Task: estimate the HSE06 result for Rb2PBr5 in I4mm.
Answer: E$_{f}$ -1.16 eV atom⁻¹

Task: estimate the PBEsol result for KAlF$_{2}$Cl$_{2}$ in No. 123.
Answer: average electron effective mass 0.42 m_e

Task: estimate the PBEsol result for LaAgAu3In in R3m (remark: doubtful: the cell and its end members may not have kept one structure).
Answer: alloy formation enthalpy from the F-43m parent compounds LaAg$_{4}$In and LaAu$_{4}$In -20.10 meV atom⁻¹

Q: What does optPBE-vdW give for Fr$_{2}$MoAgBr$_{6}$ (francium molybdenum silver bromide) in No. 225?
A: The lowest ω$_{opt}$(Γ) (< 0 if imaginary) is 26.59 1/cm.

Task: estimate the r2SCAN result for Y$_{2}$Ir$_{2}$Cd intermetallic in No. 71.
Answer: ρ(300 K) 49.8 uOhm cm

Q: What does PBEsol give for tantalum pentoxide in No. 12 (under 9 GPa) (remark: without LO-TO splitting)?
A: The maximum zone-center phonon frequency (no LO-TO splitting) is 1015 1/cm.

Task: estimate the r2SCAN result for TiSi$_{3}$C$_{4}$ in No. 38 (+2.25% uniaxial strain parallel to [010]).
Answer: calculated E$_{gap}$ 1.72 eV

Task: estimate the r2SCAN+rVV10 result for Al2AsGaInN3 in Cm (remark: doubtful: it includes the strain energy of another functional's geometry).
Answer: E$_{f}$ -0.69 eV atom⁻¹